First-principles data

formula; space group; case; functional; remark; result
Ta₂C; P3̄m1; vacancy-assisted Zr migration, substitutional on the Ta site, paired with V_Ta; RPBE on r2SCAN geometries; "not checked against measurements; activation energies built on it missed their lab check"; "in-plane migration barrier, (001) plane 3.44 eV; upper bound on the 3D migration barrier 5.84 eV; peak energy of the highest impurity–vacancy exchange step, measured from the most strongly bound impurity–vacancy pair 3.44 eV"
HfN; Fm-3m; Ca migration by the vacancy mechanism, on Hf's site, paired with a vacancy of Hf; RPBE on r2SCAN geometries; "not checked against measurements; activation energies built on it missed their lab check"; "3D migration barrier 4.41 eV; peak energy of the highest impurity–vacancy exchange step, measured from the most strongly bound impurity–vacancy pair 3.34 eV"
NbSi2; P6222; W migration by the vacancy mechanism, on Nb's site, paired with a vacancy of Nb; RPBE on r2SCAN geometries; "not checked against measurements; activation energies built on it missed their lab check"; "3D migration barrier 5.14 eV; peak energy of the highest impurity–vacancy exchange step, measured from the most strongly bound impurity–vacancy pair 5.14 eV"
α-BeO; -; V_O-mediated N_O diffusion, path: the lowest for long-range travel within one plane, charge -1; HSE06; not checked against measurements; E_mig 5.08 eV
HfC; Fm3̄m; vacancy-assisted Ir migration, substitutional on the C site, paired with V_C; optB86b-vdW on r2SCAN geometries; "not checked against measurements; activation energies built on it missed their lab check"; "3D migration barrier 3.36 eV; peak energy of the highest impurity–vacancy exchange step, measured from the most strongly bound impurity–vacancy pair 1.42 eV"
diffusion of the interstitial O along the coincidence interface of Si-terminated CoSi2(111) with bcc Ta(110); -; 5:8 surface unit cells, twist angle 24.7°, in-plane strain in Ta of 0.5% and -1.5%; r2SCAN; "this method missed its lab check; an idealized interface"; "diffusion barrier along [1̄01] 1.14 eV; diffusion barrier along [12̄1] 1.14 eV; minimum migration barrier over directions, relative to the bulk value -0.01 eV; migration barrier in the easiest direction minus the bulk's, plus the segregation energy -2.87 eV"
zinc-blende SiC; -; diffusion of interstitial Pd, path: the lowest for long-range travel, charge +1; HSE06; not checked against measurements; "E_mig 1.52 eV; migration volume (positive if pressure raises the barrier) 0.7 Å^3; rate of change of the diffusion barrier with equibiaxial tensile strain in the (001) plane, lowest value over orientations -65 meV/%; strain derivative of the migration barrier for biaxial strain in the (001) plane (tensile positive), maximum over orientations 64 meV/%; smallest signed change in migration barrier per unit tensile strain over all orientations, uniaxial stress along [110] -130 meV/%; highest change in migration barrier per unit tensile strain over all orientations, uniaxial stress along [110] 89 meV/%"
TiC; Fm-3m; Sb migration by the vacancy mechanism, on C's site, paired with a vacancy of C; optB86b-vdW on r2SCAN geometries; "not checked against measurements; activation energies built on it missed their lab check"; "3D migration barrier 2.98 eV; peak energy of the highest impurity–vacancy exchange step, measured from the most strongly bound impurity–vacancy pair 1.93 eV"
hexagonal La₂O₃; -; V_La-mediated Sc_La diffusion, path: the lowest for long-range travel within one plane, charge -3; r2SCAN; not checked against measurements; E_mig 1.77 eV
VN; P6̄m2; diffusion of interstitial Li; r2SCAN; "not checked against measurements; a structure wasn't relaxed in its final electronic state"; "diffusion barrier along [001] 3.46 eV; upper bound on the 3D migration barrier 4.58 eV; transition-state solution energy of Li, highest saddle, vs. elemental bulk Li 6.78 eV"
Ti₂N; P4₂/mnm; diffusion of interstitial Nb; PBEsol on r2SCAN geometries; not checked against measurements; "diffusion barrier along [11̄0] 1.14 eV; 3D migration barrier 1.30 eV; transition-state solution energy of Nb, highest saddle, vs. elemental bulk Nb 6.49 eV; relative energy of the true interstitial configuration, referenced to the most stable configuration with the atom on a host site 0.57 eV; interstitial migration energy E_m along a path that never takes a substitutional site 0.73 eV"
diffusion of the interstitial O along the coincidence interface of RuAl(110) with N-terminated TiN(111); -; lattices matched 13:21 by surface cells, in-plane rotation 11.3°, TiN lattice strained to fit by 1.7% and -1.2%; PBEsol; "the same calculation in r2SCAN missed its lab check; an idealized interface; metastable, as the host can rebuild around the defect"; "diffusion barrier along [001] 1.41 eV; diffusion barrier along [11̄0] 1.41 eV; minimum migration barrier over directions, relative to the bulk value 0.03 eV; migration barrier in the easiest direction minus the bulk's, plus the segregation energy -0.52 eV"
diffusion of the pair of substitutional Ni and a vacancy on Si sites along the (114)[1-10] symmetric tilt grain boundary in C11b WSi2; -; -; PBEsol; not checked against measurements; "diffusion barrier along [11̄0] 1.84 eV; diffusion barrier along [221̄] 4.30 eV; minimum migration barrier over directions, relative to the bulk value 1.29 eV"
diffusion of the interstitial C along the coincidence interface of tetragonal WSi2(110) with Si-terminated 3C-SiC(111); -; lattices matched 4:9 by surface cells, in-plane rotation 0.2°, SiC lattice strained to fit by -1.7% and -2.5%; RPBE; "the same calculation in r2SCAN missed its lab check; an idealized interface"; "diffusion barrier along [1̄11] 2.05 eV; migration activation energy in-plane, at right angles to [1̄11] 2.05 eV; minimum migration barrier over directions, relative to the bulk value 1.25 eV; migration barrier in the easiest direction minus the bulk's, plus the segregation energy -2.68 eV"
diffusion of the pair of substitutional O and a vacancy on N sites along the (11-22) twin boundary in WC-type TaN; -; -; RPBE; not checked against measurements; "diffusion barrier along [11̄00] 2.42 eV; diffusion barrier along [112̄3̄] 2.31 eV; minimum migration barrier over directions, relative to the bulk value -1.21 eV; migration barrier in the easiest direction minus the bulk's, plus the segregation energy -3.48 eV"
diffusion of the pair of substitutional S and a vacancy on Al sites along the Σ3 (111)[1-10] symmetric tilt grain boundary in CsCl-type RhAl; -; -; RPBE; not checked against measurements; "diffusion barrier along [11̄0] 1.33 eV; diffusion barrier along [112̄] 1.33 eV; minimum migration barrier over directions, relative to the bulk value -0.54 eV; migration barrier in the easiest direction minus the bulk's, plus the segregation energy -2.27 eV"
Ti₂CN; I4₁/amd; vacancy-assisted Fe migration, ordered alloy, substitutional on the Ti site, paired with a Ti vacancy; PBEsol on r2SCAN geometries; "not checked against measurements; activation energies built on it missed their lab check"; "3D migration barrier 3.69 eV; peak energy of the highest impurity–vacancy exchange step, measured from the most strongly bound impurity–vacancy pair 2.36 eV"
NbN; P6̄m2; vacancy-assisted Ge migration, substitutional on the N site, paired with V_N; r2SCAN; "not checked against measurements; a structure wasn't relaxed in its final electronic state; activation energies built on it missed their lab check"; "in-plane migration barrier, (001) plane 4.05 eV; upper bound on the 3D migration barrier 5.81 eV; peak energy of the highest impurity–vacancy exchange step, measured from the most strongly bound impurity–vacancy pair 3.03 eV"
ZrC; Fm-3m; Fe migration by the vacancy mechanism, on C's site, paired with a vacancy of C; optB86b-vdW on r2SCAN geometries; "not checked against measurements; activation energies built on it missed their lab check"; "3D migration barrier 2.11 eV; peak energy of the highest impurity–vacancy exchange step, measured from the most strongly bound impurity–vacancy pair 0.19 eV"
diffusion of the pair of substitutional Si and a vacancy on Cu sites along the (112)[1-10] symmetric tilt grain boundary in θ-CuAl2; -; -; RPBE; "not checked against measurements; a path might leave an antisite behind; a lower path may exist"; "diffusion barrier along [11̄0] 1.77 eV; diffusion barrier along [111̄] 1.61 eV; minimum migration barrier over directions, relative to the bulk value 0.72 eV; migration barrier in the easiest direction minus the bulk's, plus the segregation energy 0.38 eV"
ZB InP; -; diffusion of interstitial Ar, path: the lowest for long-range travel, charge 0; HSE06; -; E_mig 1.02 eV
ZrB₂; P6/mmm; diffusion of interstitial Rh; PBEsol on r2SCAN geometries; not checked against measurements; "in-plane migration barrier, (001) plane 2.74 eV; 3D migration barrier 3.14 eV; relative energy of the true interstitial configuration, referenced to the most stable configuration with the atom on a host site 2.29 eV; interstitial migration energy E_m along a path that never takes a substitutional site 0.45 eV"
V₂N; P3̄1m; diffusion of interstitial Pd; r2SCAN; not checked against measurements; "in-plane migration barrier, (001) plane 1.89 eV; 3D migration barrier 3.07 eV; transition-state solution energy of Pd, highest saddle, vs. elemental bulk Pd 6.97 eV"
V₂AlC; P6₃/mmc; diffusion of interstitial Na; RPBE on r2SCAN geometries; not checked against measurements; "in-plane migration barrier, (001) plane 0.22 eV; upper bound on the 3D migration barrier 5.70 eV; transition-state solution energy of Na, highest saddle, vs. elemental bulk Na 6.33 eV"
zircon-type HfSiO₄; -; diffusion of interstitial Zr, path: the lowest for long-range travel along one line, charge +2; r2SCAN; not checked against measurements; "E_mig 0.24 eV; migration volume (positive if pressure raises the barrier) 1.6 Å^3; dE_m/dε for in-plane biaxial strain, (001) plane (ε > 0 in tension) 4 meV/%; smallest signed change in migration barrier per unit tensile strain over all orientations, uniaxial stress along [100] -61 meV/%; highest change in migration barrier per unit tensile strain over all orientations, uniaxial stress along [100] 65 meV/%"
diffusion of the pair of substitutional Mg and a vacancy on Ni sites in bulk MnP-type NiSi; -; -; RPBE; "not checked against measurements; a path might leave an antisite behind"; E_mig 2.08 eV
fcc Ni; -; diffusion of interstitial C, path: the lowest for long-range travel; RPBE; -; E_mig 1.60 eV
WC; P6̄m2; diffusion of interstitial vanadium; RPBE on r2SCAN geometries; not checked against measurements; "in-plane migration barrier, (001) plane 2.20 eV; 3D migration barrier 3.11 eV; transition-state solution energy of V, highest saddle, vs. elemental bulk V 10.42 eV"
NiSi₂; Fm3̄m; vacancy-assisted Co migration, substitutional on the Ni site, paired with V_Ni; r2SCAN; "not checked against measurements; an upper bound; activation energies built on it missed their lab check"; "3D migration barrier 4.05 eV; peak energy of the highest impurity–vacancy exchange step, measured from the most strongly bound impurity–vacancy pair 3.97 eV"
diffusion of the interstitial N along the coincidence interface of NiAl(110) with Ta-terminated WC-type TaN(0001); -; lattices matched 13:20 by surface cells, in-plane rotation 16.1°, TaN lattice strained to fit by 1.5% and -0.6%; r2SCAN; "this method missed its lab check; an idealized interface"; "diffusion barrier along [001] 1.94 eV; diffusion barrier along [11̄0] 1.94 eV; minimum migration barrier over directions, relative to the bulk value 1.40 eV; migration barrier in the easiest direction minus the bulk's, plus the segregation energy -1.41 eV"
diffusion of the interstitial N along the coincidence interface of tetragonal MoSi2(110) with N-terminated WC-type TaN(0001); -; lattices matched 4:9 by surface cells, in-plane rotation 0.1°, TaN lattice strained to fit by 2.8% and 2.5%; RPBE; "the same calculation in r2SCAN missed its lab check; an idealized interface; some host atoms leave their sites in the lowest form"; "diffusion barrier along [1̄11] 1.96 eV; migration activation energy in-plane, at right angles to [1̄11] 1.96 eV; minimum migration barrier over directions, relative to the bulk value 1.09 eV; migration barrier in the easiest direction minus the bulk's, plus the segregation energy -2.22 eV"
BN; F-43m; P migration by the interstitial mechanism, path: the lowest for long-range travel, charge +1; r2SCAN; "a doubtful electronic state; not checked against measurements"; E_mig 3.88 eV